DFT results

Calculations on a surface Pd atom (bonded to 9 Pd, and to C of the adsorbate; 0.2 Å above the adsorbate-free surface's top heavy atom; one of 2 alike) beside reacted GaEt3 (split into C2H5Ga (on Pd) and 2 × C2H5 (on Pd)) on bare Pd(111) (coverage 0.95 per nm²) with PBEsol ΔSCF on r2SCAN+rVV10 geometries (remark: its lab check passed, but had no case like this; other products may be lower) yield a Pd 3d5/2 core-level binding energy relative to E_F (calibrated against one experimental peak) of 335.77 eV and a ΔE_B(Pd 3d5/2) relative to the substrate line of 0.68 eV.